Computed values

| Crystal | Symmetry | System | Functional | Remark | Result | experiment |
|---|---|---|---|---|---|---|
| NaFe2SbO6 | Pbcm | - | r2SCAN+U | - | net magnetization 0.00 μB per atom | - |
| RbSc(CO₃)₂ | C2/c | - | G0W0 with the Bethe-Salpeter equation (from r2SCAN) | - | lowest direct exciton energy (G0W0+BSE) 5.80 eV; calculated excitonic binding energy entering the optical bandgap 1.83 eV | - |
| BaSi(PO₄)₂ | C2/m | - | hybrid DFT (HSE06) | - | calculated bandgap 7.48 eV | - |
| La₂Cu₂O₅ | P4₂/m | - | r2SCAN+U | - | net magnetization 0.00 μB per atom | - |
| tetragonal Na₃SbS₄ | P4̄2₁c | - | hybrid DFT (HSE06) | - | formation energy per atom -0.86 eV atom⁻¹ | - |
| Na₃FeN₂ | Ia3̄ | - | DFT (r2SCAN) | - | modulus of elasticity in shear 45 GPa; elastic modulus (E) 111 GPa | - |
| ZrCoRhIn | F4̄3m | - | DFT (r2SCAN) | - | mass density 9.33 g/cm3; energy above the convex hull of competing phases -3 meV/atom; cohesive energy per atom 5.14 eV atom⁻¹; DOS(EF) 0.31 per eV per atom | - |
| YRhW3O12 | R-3 | (01-12) surface | DFT (r2SCAN) | - | E_surf 0.46 J/m2 | - |
| Li₁₁Cr₃Ti₄O₁₈ | C2/m | - | r2SCAN+U | the magnetic order is undecided | net magnetization 0.08 μB per atom | - |
| La4Fe3Ru | R-3m | - | DFT (r2SCAN) | - | net magnetization 0.00 μB per atom | - |
| Mn₂AlGe₂ | P4/mmm | - | DFT (r2SCAN) | - | net magnetization 0.00 μB per atom | - |
| tetragonal MgF₂ | - | - | SCAN | - | formation energy per atom -3.88 eV atom⁻¹ | formation enthalpy = -1102 kJ/mol (sellaite, 298.15 K) |
| Sc₃O₅ | P6̄m2 | - | DFT (r2SCAN) | - | calculated bandgap 1.42 eV | - |
| V₄MnFe₃ | P4/mmm | (103) slab | DFT (r2SCAN) | - | work function Φ 4.32 eV | - |
| MgCo₂S₄ | Fd3̄m | - | DFT (r2SCAN) | - | bulk modulus B 107 GPa | - |
| CuMgOF₂ | P1 | - | DFT (r2SCAN) | - | formation energy per atom -2.45 eV atom⁻¹ | - |
| Ta₂Mn₃Fe | Amm2 | - | DFT (r2SCAN) | - | max. atomic moment 2.37 μ_B; Js 0.30 T; absolute DOS spin polarization at EF 20 %; FM stabilisation energy against the most favourable competing order -62 meV per magnetic atom | - |
| AuCd | P2₁3 | - | DFT (r2SCAN) | - | mass density 13.31 g/cm3; energy above the convex hull of competing phases 33 meV/atom; cohesive energy per atom 2.43 eV atom⁻¹; DOS(EF) 0.28 per eV per atom | AuCd (trigonal, P31m): density = 14.02 g/cm³ (298 K, X-ray density, X-ray diffraction) |
| TiSnO₂ | R3̄m | - | r2SCAN+U+rVV10 | - | net magnetization 0.10 μB per atom | - |
| Ti₄Nb₃Sn | Im3̄m | (211) slab | DFT (r2SCAN) | - | E_surf 2.12 J/m2 | - |
| Mn₅S₈ | P4̄ | - | r2SCAN+rVV10 | - | mass density 3.64 g/cm3; energy above the convex hull of competing phases 205 meV/atom; cohesive energy per atom 3.91 eV atom⁻¹; DOS(EF) 0.31 per eV per atom | - |
| CuRh2O3 | P3m1 | - | r2SCAN+U | - | calculated bandgap 0.00 eV | - |
| MgRu | P1 | - | DFT (r2SCAN) | - | calculated bandgap 0.00 eV | - |
| Mg2MoO4 | Fd-3m | - | DFT (r2SCAN) | - | formation energy per atom -2.44 eV atom⁻¹ | - |
| Na₂Ti₄OsVO₁₄ | R3m | - | r2SCAN+U | - | max. atomic moment 0.77 μ_B; Js 0.00 T; absolute DOS spin polarization at EF 0.00 %; FM stabilisation energy against the most favourable competing order -120 meV per magnetic atom | - |
| NbRuIn₂Sn₃ | Pmm2 | - | DFT (r2SCAN) | - | formation energy per atom -0.07 eV atom⁻¹ | - |
| Ti2VSiP5 | P3m1 | - | r2SCAN+rVV10 | - | max. atomic moment 1.42 μ_B; Js 0.00 T; absolute DOS spin polarization at EF 0.00 %; FM stabilisation energy against the most favourable competing order -93 meV per magnetic atom | - |
| Sc2SeS2 | C2/m | - | r2SCAN+rVV10 | - | formation energy per atom -2.13 eV atom⁻¹ | - |
| BaCrO₄ | R3̄m | non-spin-polarized | r2SCAN+U | - | mass density 4.12 g/cm3 | BaCrO4 (orthorhombic, Pnma): density = 4.49 g/cm³ |
| NbSe3 | P21/m | - | r2SCAN+rVV10 | - | calculated bandgap 0.00 eV | band gap = 0 eV (a metal, no gap) |
| GaHfN | P3m1 | - | DFT (r2SCAN) | - | mass density 10.43 g/cm3; energy above the convex hull of competing phases 361 meV/atom; cohesive energy per atom 5.58 eV atom⁻¹; DOS(EF) 0.30 per eV per atom | - |
| LiAt | F4̄3m | - | r2SCAN+rVV10 | - | formation energy per atom -1.14 eV atom⁻¹ | - |